DFT-LDA run on perovskite KTaO3, stress-free, space group Pm-3m, pseudocubic axes a ≤ b ≤ c (remark: not checked against measurements) finished: mean angle subtended at a shared anion by adjacent octahedral cations = 180.0 degrees
HSE06-D3(BJ)//r²SCAN+rVV10 run on amorphous SiO₂ surface with an OH density of 4.1 nm⁻², etch step (*O)SiF3 + HF(g) → *OH + SiF4(g) (HF breaking the last Si-O back bond, with a neighbouring group of the surface as the proton's relay; once the site has reacted with 1 HF), initial bond lengths at one Si site: Si–F 1.56, 1.57, 1.57 Å, Si–O 1.59 Å, cell area 1.45 nm² (remark: r2SCAN+rVV10 missed its lab check on barriers; a higher saddle may lie on the way; a lower path may exist; one patch of a glass that a learned potential made; one site of one small amorphous model; the saddle covers only a later part of the step; the saddle covers only part of the step; the surface is metastable, as it has a lower form) finished: reverse activation barrier relative to the adsorbed products = 2.07 eV
DFT-LDA run on cubic (zinc blende) GaN with 6.25 cation% substitutional Zn and compensating N vacancies (2.08% of N sites), zero stress, one Ga₄₅Zn₃N₄₇ special quasirandom structure (SQS) (remark: not checked against measurements) finished: lattice parameter a = 4.470 Å
r²SCAN+rVV10//rev-vdW-DF2 run on decomposition of surface-bound SiHF₃ to surface-bound SiHF₂ and fluorine adatom on Rh(111) (remark: not checked against measurements; the slab's lower magnetic state isn't used) finished: ΔE_rxn (species adsorbed separately) = 0.51 eV
HSE06 on r²SCAN geometries run on amorphous form of InGaZnO₄, In atom (bonded to 5 O; 3.61 Å from the defect) at interstitial H (charge +1; as a hydroxyl; nearest metals Zn at 2.2 Å, In at 2.6 Å, Ga at 2.7 Å, In at 2.8 Å and Ga at 2.9 Å) (remark: such values missed their lab check, which had only other elements; a learned potential made the glass) finished: ¹¹⁵In quadrupolar coupling constant C_Q = -168 MHz
B2GP-PLYP-D3(BJ)//ωB97X-D3(BJ) run on gas-phase ion-pair formation e⁻ + BiPh → Bi⁺ + Ph⁻ + e⁻ (remark: not checked against measurements; an atom's spin-orbit lowering may be too small) finished: thermodynamic threshold energy at 0 K = 8.52 eV
ωB97X-D3(BJ) run on gas-phase silylation Mo(CH2CHCH2)Cp(CO)2 + SiH4 → Mo(CH2CHCH2)(SiH3)(CO)2 + CpH finished: ΔS‡(298 K, 1 bar) relative to separated reactants on the singlet surface = -145.3 J/(mol K), zero-point energy of the singlet transition state relative to the separated reactants = -1.5 kJ mol⁻¹
PBEsol on HSE06 geometries run on diamond cubic Si in Fd-3m, Sn on Si's site next to Zn on Si's site, charge -1, spin 1/2, about C3v symmetry, nucleus: Si with 4 Si at 2.35 to 2.36 Å, 5.89 Å from the atom with the most spin, mean of 3 alike finished: atomic spin population (Voronoi partitioning) = 0.030 electrons